First-principles data

crystal  case  functional  remark  result
Pca2₁ HfO₂ with 6.25% Ti on the cation sites  polar-phase (111) in-plane lattice, ε_∥ = +3%, this phase in its lowest-energy epitaxial orientation, single quasirandom Hf₃₀Ti₂O₆₄ supercell  r2SCAN+rVV10  not checked against measurements  computed bandgap energy (counting any defect levels) 3.4 eV
Pca2₁ HfO₂ with 6.25% Sc on cation sites, compensated by vacancies on 1.56% of O sites  biaxially strained (-3%) (001) film, single Hf₃₀Sc₂O₆₃ SQS, coherent polarization reversal, O-crossing path through Pbcm (cation planes traversed)  HSE06 on r2SCAN+rVV10 geometries  -  computed bandgap energy (at the transition state) 4.8 eV
t-phase (P42/nmc) Hf₀.₅Zr₀.₅O₂ with Y dopants on 6.25% of cation sites and both compensating (1.56%) and uncompensated (1.56%) vacancies on the O sublattice  0 GPa, Hf₁₅Zr₁₅Y₂O₆₂ quasirandom supercell, single configuration  HSE06 on r2SCAN+rVV10 geometries  not checked against measurements  computed bandgap energy (counting any defect levels) 2.3 eV
wurtzite GaN with Ca on 25% of the cation sites and Si on 25% of the cation sites  stress-free, one quasi-random Ga24Ca12Si12N48 cell  HSE06 hybrid DFT  this method missed its lab check  computed bandgap energy (counting any defect levels) 2.6 eV
hexagonal wurtzite GaN containing scandium on 16.7% of cation sites, arranged as whole columns along [0001]  fully relaxed Ga₄₀Sc₈N₄₈ supercell  r2SCAN meta-GGA  the same calculation in HSE06 missed its lab check  computed bandgap energy (counting any defect levels) 2.8 eV
monoclinic (P21/c) ZrO₂ where La and Ce occupy 12.5% and 6.25% of the cation sites and compensating vacancies occupy 3.12% of the O sites  0 GPa, Zr₂₆La₄Ce₂O₆₂ quasirandom supercell, single configuration  r2SCAN+rVV10  not checked against measurements  computed bandgap energy (counting any defect levels) 2.3 eV
Ca-doped tetragonal (P42/nmc) Hf₀.₅Zr₀.₅O₂ with Ca on 6.25% of cation sites and compensating vacancies on 3.12% of O sites  polar-phase (111) in-plane lattice, ε_∥ = -2%, this phase in its lowest-energy epitaxial orientation, single quasirandom Hf₁₅Zr₁₅Ca₂O₆₂ supercell  HSE06 on r2SCAN+rVV10 geometries  not checked against measurements; the tetragonal cell is distorted, and is tetragonal only on average  computed bandgap energy (counting any defect levels) 5.4 eV
antipolar orthorhombic (Pbca) Hf₀.₅Zr₀.₅O₂ doped with 6.25 cat.% Ti  polar-phase (001) in-plane lattice, ε_∥ = +1%, this phase in its lowest-energy epitaxial orientation, single quasirandom Hf₁₅Zr₁₅Ti₂O₆₄ supercell  r2SCAN meta-GGA  not checked against measurements  computed bandgap energy (counting any defect levels) 3.4 eV
calcium-doped HfO₂, monoclinic P21/c polymorph, 3.12% cation-site substitution, 1.56% of O sites vacant as compensation  polar-phase (111) in-plane lattice, ε_∥ = -2%, this phase in its lowest-energy epitaxial orientation, single quasirandom Hf₃₁CaO₆₃ supercell  HSE06 on r2SCAN+rVV10 geometries  not checked against measurements; the monoclinic phase is strongly distorted  computed bandgap energy (counting any defect levels) 5.5 eV
polar orthorhombic (Pca21) ZrO2 with Sc on 9.38% of the cation sites and V on 9.38% of the cation sites  stress-free, one quasi-random Zr26Sc3V3O64 cell  GGA-PBEsol  not checked against measurements  computed bandgap energy (counting any defect levels) 1.8 eV
wurtzite AlN alloyed with B at 4.17% of the cation sites  (0001) growth plane, +3% biaxial strain, disorder represented by a single quasi-random Al₄₆B₂N₄₈ supercell  HSE06 on r2SCAN+rVV10 geometries  this method missed its lab check  computed bandgap energy (counting any defect levels) 5.0 eV
180° domain wall on (100) in polar orthorhombic (Pca21) HfO₂  with the tetragonal pattern reversed and the polar layers in register, at +1% biaxial strain across the polar axis  HSE06 on r2SCAN+rVV10 geometries  not checked against measurements  computed bandgap energy (of a single domain, on the supercell's k-mesh) 6.1 eV; computed bandgap energy (with the walls, on the supercell's k-mesh) 5.8 eV; VBM position relative to the single-domain VBM 0.25 eV; ΔE_c relative to a single domain -0.07 eV